Simulation summary

When CH3 adlayer on the Ni(111) surface (0.85 nm² cell) is calculated with rev-vdW-DF2 (remark: not checked against measurements), the integral adsorption energy per adsorbate at 1.2 nm⁻² (negative if bound) is -2.19 eV, the integral adsorption energy per adsorbate at 3.5 nm⁻² (negative if bound) is -2.14 eV, the integral adsorption energy per adsorbate at 4.7 nm⁻² (negative if bound) is -2.12 eV, the integral adsorption energy per adsorbate at 5.9 nm⁻² (negative if bound) is -2.06 eV, the integral adsorption energy per adsorbate at 7.1 nm⁻² (negative if bound) is -1.99 eV and the integral adsorption energy per adsorbate at 8.3 nm⁻² (negative if bound) is -1.95 eV. We ran DFT (r2SCAN) on a vacant Ru site at the Al-terminated (001) facet of Ru2Al3 (structure type Os2Al3) (ideal cut, lowest-energy termination) (remark: not checked against measurements; uses lower magnetic states in which it wasn't relaxed) and found that its effective formation energy for the stoichiometric composition of the bulk at 300 °C, relative to that bulk is 1.56 eV. We ran ωB97X-D3(BJ) on the gas-phase reaction Mo(MeCp)(CO)(NO) + cyclo[NHSiH2NHSiH2] → MoH(cyclo[NSiH2NHSiH2])(MeCp)(CO)(NO) (second reactant: a molecular model of a silazane ring of two Si; surface modeled: silicon nitride) and found that its hydrogen–nitrogen distance across the broken bond in the product is 3.52 Å, its product Mayer bond order for the broken hydrogen–nitrogen bond is 0.00, its r(Mo–H) for the bond formed in the product is 1.69 Å, its BO_Mayer(Mo–H) of the new bond in the product is 0.77, its r(Mo–N) for the bond formed in the product is 2.07 Å and its BO_Mayer(Mo–N) of the new bond in the product is 0.77. We ran ωB97M-V//ωB97X-D3(BJ) on the gas-phase dissociation TiCl4(PMe3) → TiCl4 + PMe3 (remark: not checked against measurements) and found that its bond dissociation energy at 0 K is 0.82 eV. When an ordered monolayer of the aminosilane C10H17NSi (O-H* + R-SiMe2(NMe2) → O-SiMe2R* + HNMe2, R = phenyl) on OH-covered (0001) face of α-Al2O3 bearing 15.3 bridging OH groups per square nanometre (2.04 molecules per nm², 2 per cell) is calculated with rev-vdW-DF2, the average number of bonds formed with the substrate is 1 per molecule and the mean Si_ads–O_surf bond length is 1.67 Å. When an In atom (neighbours O at 2.13, 2.14, 2.15 and 2.20 Å; nearest metal Ga at 3.12 Å; 1.36 Å from the defect) at an O vacancy (charge +1; the missing O was bonded to 1 In and 2 Ga; nearest metals In at 1.4 Å, Ga at 1.8 Å, Ga at 3.2 Å, Ga at 3.3 Å and Ga at 3.4 Å) in a-InGaZnO (In:Ga:Zn = 1:4:1) is calculated with DFT (r2SCAN) (remark: not checked against measurements; a learned potential made the glass; this method's Ga and In couplings were 30 to 70% too small in two measured radicals; the isotropic part lacks core polarization; this form is never the stable one in HSE06), the ¹¹⁵In Fermi contact hyperfine coupling is 1913 MHz, the ¹¹⁵In hyperfine interaction along the principal axis of weakest coupling is 1847 MHz, the middle eigenvalue of the In-115 hyperfine matrix (ordered by magnitude) is 1854 MHz and the principal ¹¹⁵In hyperfine coupling constant of greatest magnitude is 2037 MHz. When the reaction Y* + 3 F* + pyridine(g) → Y vacancy + YF3(py)(g) (py = pyridine) at a top Y atom (originally bonded to 8 F) on YF3(010) (1.66 nm² cell) is calculated with HSE06-D3(BJ)//r2SCAN+rVV10 (remark: not checked against measurements), the overall reaction energy per removed atom is 4.51 eV. We ran r2SCAN+rVV10//rev-vdW-DF2 on surface decomposition of Ti(CH3)* to Ti(CH2)* + H* on the Si termination of TiSi2(111) in the C54 phase (remark: the same calculation in rev-vdW-DF2 missed its lab check; the barrier may be too low, as DFT didn't follow the whole path) and found that its activation energy from the adsorbed reactant is 1.31 eV. When Ni on the Al sublattice at the Σ5 (210)[001] symmetric tilt GB of Cu3Au-type Al3Sc (substituting for Al 1.9 Å from the boundary plane, one solute atom per 1.12 nm²) is calculated with DFT (r2SCAN) (remark: not checked against measurements), the segregation energy relative to a substitutional site in bulk Al3Sc (negative = favorable segregation) is -0.64 eV. We ran HSE06 ΔSCF on r2SCAN geometries on a Zn atom (neighbours O at 1.91, 1.98, 1.98 and 2.09 Å; nearest metal Zn at 2.98 Å; 2.79 Å from the defect) at interstitial H (charge +1; as a hydroxyl; nearest metals In at 2.4 Å, In at 2.7 Å, Zn at 2.8 Å, Ga at 2.8 Å and In at 2.9 Å) in amorphous InGaZnO4 (remark: not checked against measurements; a learned potential made the glass; without the cell's charged background, about 0.2 eV higher per unit of positive charge) and found that its zinc 2p core-level binding energy minus its mean value in the film without defects is 0.21 eV. When the CF3C(O)O* fragmentation step giving CF3* + CO2* on an Rh(111) slab is calculated with r2SCAN+rVV10//rev-vdW-DF2 (remark: the same calculation in rev-vdW-DF2 missed its lab check; the slab's lower magnetic state isn't used), the activation energy from the adsorbed reactant is 1.76 eV. When molybdenum (Mo) (#229) (under a constant hydrostatic pressure of 8 GPa, in tension along [111], other stresses relaxed, stress and strain counted from the hydrostatic state) is calculated with DFT (r2SCAN), the true stress at 1% tensile strain is 2.89 GPa, the true stress at 2.5% tensile strain is 6.95 GPa, the true stress at 5% tensile strain is 12.8 GPa, the true stress at 7.5% tensile strain is 17.7 GPa, the true stress at 10% tensile strain is 21.6 GPa and the true stress at 12.5% tensile strain is 24.5 GPa. We ran hybrid DFT (HSE06) on a Ge dangling bond (backed by two O and one Ge) near the interface of GeO2 on Ge(001) (model 2) (1.1 Å into the amorphous GeO2 from interface 1, total charge 0, reaction: Ge• + H2 → Ge-H + H) (remark: one path at one site in one model; not checked against measurements) and found that its EIS relative to neutral DB + H2(g) is 0.15 eV, its apparent activation energy relative to the separated neutral dangling bond and gas-phase H2 is 1.41 eV and its ΔE_rxn (separated reactants → separated products) is 1.30 eV. We ran HSE06 on r2SCAN geometries on an In atom (bonded to 6 O; 3.95 Å from the defect) at an O vacancy holding two H (charge +2; as one H on metal and a hydroxyl; the missing O was bonded to 3 In and 1 Zn; nearest metals Zn at 1.9 Å, In at 2.2 Å, In at 2.2 Å, In at 2.7 Å and Zn at 3.3 Å) in amorphous In-Zn oxide (In:Zn = 1:1) (remark: such values missed their lab check, which had only other elements; a learned potential made the glass; the structure isn't a minimum in HSE06) and found that its quadrupole coupling constant C_Q of ¹¹⁵In is -180 MHz. When the asymmetric Σ3 [1-10] tilt boundary joining the (77-2) and (1 1 10) planes of two body-centred cubic niobium grains is calculated with RPBE (remark: the same calculation in r2SCAN missed its lab check), the interfacial energy of the grain boundary is 0.867 J m⁻². When an extra Ru atom in amorphous Zr2Al2O7 (Fermi level at mid-gap) is calculated with r2SCAN+rVV10 on r2SCAN geometries (remark: not checked against measurements; a learned potential made the glass), the equilibrium charge state is 2 e.